Calculated properties

Within r²SCAN, KRbGe2H6 (Pm) is found to have a bulk modulus B0 of 12 GPa.
Within PET-MAD-S 1.6+D3(BJ) (machine-learned potential), Na4H4ClF7 (Cm) is found to have a bulk modulus B0 of 32 GPa.